We ran LDA (VWN) on HfZn3 (P63/mmc) and found that its density of states within about 0.2 eV of the Fermi energy is 0.409 states/eV per atom.
We ran PBEsol on TiTaVSi6 (P2) and found that its density of states within about 0.2 eV of the Fermi energy is 0.299 states/eV per atom.
When FeCo2Pt (Pmm2) (+2.4% [010] uniaxial strain) is calculated with PBEsol, the density of states within about 0.2 eV of the Fermi energy is 0.942 states/eV per atom, the spin polarisation of the electronic states near the Fermi level is -59.20 %, the largest atomic spin magnetic moment is 2.722 Bohr magnetons, the E(ε) − E(0) is 6.970 meV/atom and the uniaxial stress (+ tensile, − compressive) is 7.776 GPa.
We ran PBE on Co3NiCu3In (P-6m2) and found that its density of states within about 0.2 eV of the Fermi energy is 1.000 states/eV per atom, its spin polarisation of the electronic states near the Fermi level is -62.56 % and its largest atomic spin magnetic moment is 1.452 Bohr magnetons.
We ran PBEsol on PbSi3CGe3 (Pmm2) and found that its density of states within about 0.2 eV of the Fermi energy is 0.214 states/eV per atom.
When Ge (Ia-3) (-1.5% isotropic strain within the (110) plane) is calculated with PBEsol, the density of states within about 0.2 eV of the Fermi energy is 0.204 states/eV per atom, the E(ε) − E(0) is 4.091 meV/atom and the mean in-plane normal stress in the tension-positive convention is -2.021 GPa.
When LuRuB (P-62m) (-1% isotropic strain within the (0001) plane) is calculated with PBEsol (remark: doubtful), the density of states within about 0.2 eV of the Fermi energy is 0.697 states/eV per atom and the E(ε) − E(0) is 2.193 meV/atom.
When GaAlNAs (P3m1) (-2.4% biaxial strain in the (0001) plane) is calculated with RPBE, the density of states within about 0.2 eV of the Fermi energy is 0.153 states/eV per atom.
When ZrWSe5 (I4mm) (under 3 GPa pressure) is calculated with rSCAN (remark: doubtful), the density of states within about 0.2 eV of the Fermi energy is 0.508 states/eV per atom.
When NbV (Pm-3m) (at the lattice parameters of NbW) is calculated with PBE, the density of states within about 0.2 eV of the Fermi energy is 1.982 states/eV per atom, the Fermi velocity averaged over the Fermi surface is 3.815 10⁵ m/s and the largest atomic spin magnetic moment is 0.000 Bohr magnetons.
When TaW (P2/m) (-0.5% [100] uniaxial strain) is calculated with r2SCAN, the density of states within about 0.2 eV of the Fermi energy is 0.731 states/eV per atom, the E(ε) − E(0) is 0.273 meV/atom and the uniaxial stress (+ tensile, − compressive) is -0.977 GPa.
We ran r2SCAN+SOC on MoSi2-type Hf2Cu ((001) in-plane biaxial strain of +1.6%, no out-of-plane cell relaxation) and found that its density of states within about 0.2 eV of the Fermi energy is 0.479 states/eV per atom and its Fermi velocity averaged over the Fermi surface is 3.661 10⁵ m/s.